Calculated properties

Nb5Se8 (C2/m)
functional: r2SCAN+rVV10
bulk modulus: 62 GPa

ThSiO4 (P21/c, monoclinic)
functional: HSE
calculated least direct gap: 7.08 eV
calculated band gap with spin-orbit coupling: 6.99 eV

Nb2HfC3 (P-3m1, trigonal)
functional: r2SCAN, for the best-conducting or the mean polarisation
remark: above a zero of ε1 at 2.00 eV that is too damped to count
energy of the lowest plasmon for the best-conducting or the mean polarisation: 22.53 eV

Heusler InCu2Tb (111)
functional: GGA-PBEsol
surface energy: 1.45 J/m2

karrooite (MgTi2O5) (Cmcm), temperature: 300, mass of: Mg, mass: 58.9
functional: Boltzmann equation in r2SCAN+U, with Mg's mass set to 58.9
share of the lattice thermal conductivity that is tunnelling between modes at 300 K by the Boltzmann equation in r2SCAN+U, with one element's mass changed: 6.86 %
share of the heat-carrying phonons' scattering that is by four-phonon collisions at 300 K by the Boltzmann equation in r2SCAN+U, with one element's mass changed: 6.8 %
free path beyond which half of the heat is carried at 300 K by the Boltzmann equation in r2SCAN+U, with one element's mass changed: 59.7 nm
lattice thermal conductivity along a at 300 K by the Boltzmann equation in r2SCAN+U, with one element's mass changed: 10.21 W/(m K)
lattice thermal conductivity along b at 300 K by the Boltzmann equation in r2SCAN+U, with one element's mass changed: 8.97 W/(m K)
lattice thermal conductivity along c at 300 K by the Boltzmann equation in r2SCAN+U, with one element's mass changed: 9.60 W/(m K)

BeAg2SiS4 (Pc, monoclinic)
functional: r2SCAN+rVV10
bulk modulus: 77 GPa

Al2Y4O9 (P21/c, monoclinic), compare: mixture
functional: BEEF-vdW
formation energy in BEEF-vdW: -3.457 eV per atom
spread of the formation energy over BEEF-vdW's ensemble: 0.352 eV per atom
spread of the energy above the mixture of its competing phases: 28 meV per atom
share of the ensemble in which it lies below the mixture of its competing phases: 66 %

YLi3S3 (R-3, rhombohedral), gap: G0W0, wavelength: 193, thickness: 500
functional: an independent-particle absorption spectrum (r2SCAN, shifted to G0W0's gap)
calculated height of the onset of absorption above the band gap: 0.34 eV
refractive index at 193 nm: 2.09
birefringence at 193 nm: 0.346